Within DFT (PBE), a neutral O interstitial in Al2NP (space group R3m) (under -1.5% of biaxial strain in the (0001) plane (on the ordered crystal's own axes), 28-atom cell, from the pure elements) (remark: doubtful: it includes the strain energy of another functional's geometry) is found to have a formation energy E$_{f}$ of -1.77 eV.
The neutral point defect V$_\text{Be}$ (site 5 of 5) in Be$_{5}$ZnO$_{6}$ (space group #8) (36-atom simulation cell, with respect to the elemental phases) was studied in PBEsol+D3 (remark: doubtful: it includes the strain energy of another functional's geometry), where its formation energy E$_{f}$ equals 8.91 eV.
The neutral point defect H$_\text{i}$ in BaSrBiCl (space group #123) (32-atom simulation cell, with respect to the elemental phases) was studied in MACE-MPA-0 (machine-learned potential), where its formation energy E$_{f}$ equals -0.04 eV.
A neutral Si vacancy (site 2 of 2) in GeSi5N8 (space group I-4) (28-atom cell, from the pure elements) was studied in MACE-MPA-0+D3(BJ) (machine-learned potential), where its formation energy E$_{f}$ equals 10.99 eV.